an O vacancy with added H near the interface of amorphous Al2O3 on amorphous InGaZnO4, 0.4 Å into the amorphous Al2O3 from interface 2 by HSE06 (remark: one site in one model; includes a wider rearrangement of the stack; an unsure charge correction; a lower structure may be missing; the passivant doesn't stay bonded at the defect; not checked against measurements) => EB, positive when bound, relative to interstitial H 5.2 Å deep in amorphous Al2O3, EF = E_VBM of amorphous InGaZnO4 0.68 eV, binding energy (positive if bound) relative to interstitial H 5.2 Å into the amorphous Al2O3, Fermi level at the CBM of amorphous InGaZnO4 0.68 eV